W2TeMoO12 (No. 47) | SCAN (remark: doubtful: it includes the strain energy of another functional's geometry) | ΔH_mix relative to W3MoO12 (P4/mmm) and Te3MoO12 (P4/mmm) -15.27 meV/atom